Task: estimate the LDA result for a Ba-for-Sr substitution (Ba_Sr) in SrPd₄Ag in No. 216 (1 in 4) (remark: doubtful: it includes the strain energy of another functional's geometry).
Answer: energy of substitution 0.66 eV

Task: estimate the MS1 result for a Nb-for-Al substitution (Nb_Al) in D019 Ti₃Al (1 in 6) (remark: doubtful: it includes the strain energy of another functional's geometry).
Answer: energy of substitution 1.85 eV